Task: estimate the AFQMC on the volume (against r2SCAN) result for Rb2AlH4F in P4/mmm.
Answer: relative change in cell volume on going from DFT to auxiliary-field QMC -2.3 %

Q: What does AFQMC on the volume (against r2SCAN) give for lithium metaarsenate (LiAsO3) in R3c?
A: The relative change in cell volume on going from DFT to auxiliary-field QMC is -1.5 %.

Q: What does AFQMC on the volume (against r2SCAN+rVV10) give for diindium trisulfide (In2S3) in Imm2?
A: The relative change in cell volume on going from DFT to auxiliary-field QMC is -1.0 %.

Task: estimate the AFQMC on the volume (against r2SCAN+rVV10) result for CaCd2As2 in P-3m1.
Answer: relative change in cell volume on going from DFT to auxiliary-field QMC 1.0 %

Q: What does AFQMC on the volume (against r2SCAN) give for calcium yttrium aluminate (CaYAlO4) in I4mm?
A: The relative change in cell volume on going from DFT to auxiliary-field QMC is 0.5 %.

Q: What does AFQMC on the volume (against r2SCAN) give for elpasolite-type Rb2NaAlF6?
A: The relative change in cell volume on going from DFT to auxiliary-field QMC is -1.2 %.

Task: estimate the AFQMC on the volume (against r2SCAN) result for AcAlO3 in Pm-3m.
Answer: relative change in cell volume on going from DFT to auxiliary-field QMC 0.0 %

Task: estimate the AFQMC on the volume (against r2SCAN) result for cubic K2LiAlF6.
Answer: relative change in cell volume on going from DFT to auxiliary-field QMC -0.2 %